{"compound": "GaN", "system": "Cu atom occupying a Ga lattice site, charge -1, spin 1/2, about Cs symmetry, nucleus: Ga with 4 N at 1.92 to 1.96 Å, 3.17 Å from the atom with the most spin, mean of 3 alike", "method": "PBEsol on HSE06 geometries", "remark": "not a gapped ground state in this method; the isotropic part lacks core polarization", "gallium-69 contact hyperfine constant [MHz]": 13.0, "Ga-69 dipolar hyperfine constant A_dip (A∥ = A_iso + 2A_dip) [MHz]": 3.14}